DFT results

According to r²SCAN + spin-orbit coupling, C3H6N2O4 [P21/c] has a r2SCAN+SOC band gap of 4.15 eV.
According to r²SCAN + spin-orbit coupling, K2TlGaBr4 [P2/m] has a r2SCAN+SOC band gap of 3.33 eV.
At the r²SCAN + spin-orbit coupling level, KBaRhF6 [F-43m] shows a r2SCAN+SOC band gap of 2.68 eV.
At the r²SCAN + spin-orbit coupling level, RbBa2Mg2F9 [R3m] shows a r2SCAN+SOC band gap of 8.21 eV.